Simulation summary

At the HSE06 ΔSCF on r²SCAN geometries level, an O atom (neighbours In at 2.12 Å (which has 4 O), Ga at 2.12 Å (6 O), In at 2.13 Å (6 O), In at 2.42 Å (6 O); 2.21 Å from the defect) at an O vacancy (charge +2; the missing O was bonded to 3 In and 1 Ga; nearest metals In at 2.1 Å, Ga at 2.3 Å, In at 2.5 Å, In at 3.0 Å and Ga at 3.3 Å) in non-crystalline InGaZnO4 (remark: not checked against measurements; a learned potential made the glass; includes a lasting rearrangement of the glass; without the cell's charged background, about 0.2 eV higher per unit of positive charge) shows an oxygen 1s core-level binding energy minus its mean value in the film without defects of 0.06 eV.